DFT results

Calculations on Sc2InGa2N5 [I4mm, #107] (in the unit cell of Sc2InAl2N5) with HSE06 yield an average nearest-neighbour interatomic distance of 2.122 angstrom and a Ga-site bond length averaged over the 6 nearest neighbours of 2.171 angstrom. With r2SCAN, we obtain for LaMnFeGe2 [I-4m2, #119] (in the unit cell of LaMnFeSi2) (remark: doubtful: a control may not isolate what it is meant to, or may not be quite as described) an average nearest-neighbour interatomic distance of 2.591 angstrom and a Ge-site bond length averaged over the 4 nearest neighbours of 2.440 angstrom. With r2SCAN, we obtain for NiCu2In4 [R-3m] (on the lattice of NiAu2In4) an average nearest-neighbour interatomic distance of 2.640 angstrom and a Cu-site bond length averaged over the 8 nearest neighbours of 2.806 angstrom. With r2SCAN, we obtain for Ca2LuWO6 [C2/m, #12] (in the unit cell of Sr2LuWO6) an average nearest-neighbour interatomic distance of 2.103 angstrom and a Ca-site bond length averaged over the 5 nearest neighbours of 2.475 angstrom. With r2SCAN, we obtain for CaAl2Te4 [P4/nbm, #125] (+1% (001) biaxial strain, out-of-plane dimension fixed) an average nearest-neighbour interatomic distance of 2.748 angstrom, a min. Al–1NN distance of 2.623 angstrom and a maximum first-shell bond length around aluminum of 2.654 angstrom. Calculations on BaTe [Pm-3m] (-1.5% biaxial strain in the (001) plane, other dimensions held) with r2SCAN yield an average nearest-neighbour interatomic distance of 3.637 angstrom, a min. Te–1NN distance of 3.637 angstrom and a maximum first-shell bond length around tellurium of 3.637 angstrom. With HSE06, we obtain for Pb4CdSTe4 [R-3m] (+3% uniaxial strain along [1-100], other dimensions held) an average nearest-neighbour interatomic distance of 3.103 angstrom, a min. S–1NN distance of 3.021 angstrom and a maximum first-shell bond length around sulfur of 3.148 angstrom. With HSE06, we obtain for SrCuYS3 [Cmcm, #63] (in the unit cell of SrCuBiS3) an average nearest-neighbour interatomic distance of 2.535 angstrom and an Y-site bond length averaged over the 6 nearest neighbours of 2.769 angstrom. With r2SCAN, we obtain for Rb2InBi [Cmcm, #63] (in the unit cell of Rb2AuBi) an average nearest-neighbour interatomic distance of 3.286 angstrom and an In-site bond length averaged over the 2 nearest neighbours of 3.053 angstrom. Calculations on Au2GeSiS4 [Fmm2, #42] (in the unit cell of Ag2GeSiS4) with r2SCAN yield an average nearest-neighbour interatomic distance of 2.263 angstrom and an Au-site bond length averaged over the 4 nearest neighbours of 2.578 angstrom. With r2SCAN, we obtain for In2GaBSb2As2 [Pmm2, #25] (in the unit cell of In2GaBSb2P2) an average nearest-neighbour interatomic distance of 2.381 angstrom and an average distance from the As site to its first coordination shell of 2.421 angstrom. With r2SCAN, we obtain for 1T-PdSe2 [P-3m1, #164] (sheared by +2.25% between the [0001] and [1-100] axes) an average nearest-neighbour interatomic distance of 2.526 angstrom, a min. Pd–1NN distance of 2.526 angstrom and a maximum first-shell bond length around palladium of 2.529 angstrom. With r2SCAN, we obtain for ZrHfNbN3 [P3m1, #156] (-2.25% (0001) biaxial strain, out-of-plane dimension fixed) an average nearest-neighbour interatomic distance of 2.201 angstrom, a min. Nb–1NN distance of 2.196 angstrom and a maximum first-shell bond length around niobium of 2.229 angstrom. Calculations on BaSrSeSO8 [P3m1] (+1% biaxial strain in the (10-10) plane, other dimensions held) with r2SCAN yield an average nearest-neighbour interatomic distance of 1.742 angstrom, a min. Se–1NN distance of 1.639 angstrom and a maximum first-shell bond length around selenium of 1.643 angstrom. Calculations on Ag5Pd [P-62m] (on the lattice of Ag5In) with r2SCAN yield an average nearest-neighbour interatomic distance of 2.906 angstrom and a Pd-site bond length averaged over the 12 nearest neighbours of 2.930 angstrom. Calculations on MgMoTeO6 [P312, #149] (in the unit cell of MgMnTeO6) with PBEsol yield an average nearest-neighbour interatomic distance of 1.941 angstrom and a Mo-site bond length averaged over the 6 nearest neighbours of 1.911 angstrom.